Simulation summary

Calculations on Cs5RbCl2Br4 (space group C2/m) with r2SCAN+D3(BJ) yield an energy of mixing from Cs3ClBr2 and Rb3ClBr2 in the Immm structure of 3.952 meV/atom.